Simulation summary

* Fe3Zr2Si in P63/mmc, transition: Curie: r2SCAN linear response, Monte Carlo Curie temperature by linear response 710 K